Calculated properties

* α-cristobalite SiO2 (101) with silanol number αOH = 4.9 nm⁻² (single silanols), C atom (in C3H9NSi; bonded to 3 H and N; one of 2 alike) of the adsorbed product of the step O-SiMe2(NMe2)* + H → O-SiMe(NMe2)* + CH4 (earlier: SiMe2(NMe2)2 binds at O-H and loses NMe2 as HNMe2), surface concentration Γ = 0.61 nm⁻²: PBEsol ΔSCF on r2SCAN+rVV10 geometries (remark: its lab check passed, but had no case like this; the product may have lower forms) C 1s XPS binding energy referred to the vacuum level of the surface before adsorption and calibrated to a single measured peak 291.17 eV
* O(2×2)/Ru(0001) surface with hcp-site O at 1/4 ML coverage, C atom (in C2H6Al; bonded to 3 H and Al) of reacted AlMe3 (split into C2H6Al (on O and Ru) and CH3 (on Ru)), surface concentration Γ = 0.99 nm⁻²: PBEsol ΔSCF on r2SCAN+rVV10 geometries (remark: its lab check passed, but had no case like this; other products may be lower) binding energy of the C 1s photoemission line (zero at the Fermi level, calibrated using one measured line) 283.53 eV
* hydroxylated monoclinic HfO2(-111), with 2.3 terminal OH and 2.3 bridging OH per nm², C atom (in C5H5Ru; bonded to H, 2 C and Ru; one of 5 alike) of the adsorbed product of the step O-H* + RuCp2 → O-Ru(C5H5)* + CpH, coverage 0.76 per nm²: HSE06 ΔSCF on r2SCAN+rVV10 geometries (remark: its lab check passed, but had no case like this; the product may have lower forms) C 1s XPS binding energy referred to the vacuum level of the surface before adsorption and calibrated to a single measured peak 290.11 eV
* a-Al2O3 (7.2 OH/nm²), C atom (bonded to O and Ru; one of 2 alike) of intact adsorbed RuCpEt(CO)2, surface concentration Γ = 0.90 nm⁻²: PBEsol ΔSCF on r2SCAN+rVV10 geometries (remark: its lab check passed, but had no case like this; one small patch, and a learned potential made the glass; the surface is metastable, as it has a lower form) C 1s XPS binding energy referred to the vacuum level of the surface before adsorption and calibrated to a single measured peak 292.54 eV
* β-Si3N4(0001) with 6.0 F and 6.0 NH per nm², C atom (in C4H10AlO; bonded to 3 H and C; one of 2 alike) of reacted AlMe2(OiPr) (split into C4H10AlFO (with F from the slab, on F) and CH3 (on Si)), surface concentration Γ = 0.67 nm⁻²: r2SCAN ΔSCF on r2SCAN+rVV10 geometries (remark: its lab check passed, but had no case like this; other products may be lower) C 1s XPS binding energy referred to the vacuum level of the surface before adsorption and calibrated to a single measured peak 289.46 eV
* bare GaN(10-10), C atom (in C2H3O2; bonded to 2 O and C) of reacted acetic acid (split into C2H3O2 (on Ga) and H (on N)), coverage 1.01 per nm²: r2SCAN ΔSCF on r2SCAN+rVV10 geometries (remark: its lab check passed, but had no case like this; other products may be lower; less sure, as electrons probably drifted into a level that the hole pulls down) C 1s XPS binding energy referred to the vacuum level of the surface before adsorption and calibrated to a single measured peak 293.63 eV
* adsorbate-free Ir (111) facet, C atom (bonded to 3 H and Ga; C-Ga 1.95 Å; one of 2 alike) of intact adsorbed GaMe3, surface concentration Γ = 0.98 nm⁻²: RPBE ΔSCF on r2SCAN+rVV10 geometries (remark: its lab check passed, but had no case like this; at best metastable, as a reacted form is lower) binding energy of the C 1s photoemission line (zero at the Fermi level, calibrated using one measured line) 283.57 eV
* (110) surface of molybdenum with a 2×1 superstructure of oxygen in threefold hollows at half-monolayer coverage, C atom (bonded to 3 C) of intact adsorbed benzaldehyde, surface concentration Γ = 0.89 nm⁻²: PBEsol ΔSCF on r2SCAN+rVV10 geometries (remark: its lab check passed, but had no case like this) binding energy of the C 1s photoemission line (zero at the Fermi level, calibrated using one measured line) 284.19 eV
* gaseous N,N'-diisopropylformamidine (HiPr-fmd), C atom (bonded to H, N and 2 C; C-N 1.46 Å, C-C 1.52 to 1.53 Å), gas phase, single molecule: r2SCAN ΔSCF on r2SCAN+rVV10 geometries carbon 1s ionisation energy referred to the vacuum level and calibrated against one measured line 291.51 eV, C 1s binding energy shift relative to C bonded to 4 H in gas-phase CH4 0.67 eV, initial-state contribution to the C 1s core-level shift relative to C bonded to 4 H in gas-phase CH4 1.62 eV, screening term in ΔEB(C 1s) relative to C bound to 4 H in CH4(g) -0.95 eV